compound & system & theory & average Born effective charge of Mg [e] & average Born effective charge of Zr [e] & average Born effective charge of Hf [e] & average Born effective charge of O [e] \\
\hline
Hf$_{0.25}$Zr$_{0.75}$O$_2$ in the tetragonal P42/nmc structure with Mg replacing 6.25% of the cations, charge-balanced by vacancies on 3.12% of the O sites & stress-free, one quasi-random Zr23Hf7Mg2O62 cell & r2SCAN+rVV10 & 2.26 & 5.33 & 5.23 & -2.64 \\